Rb2SrTa2O7 in I4/mmm by r²SCAN => mean atomic volume 15.0 Å3/atom
Rh6IrZn in P4/mmm, no. 123 by r²SCAN => mean atomic volume 13.8 Å3/atom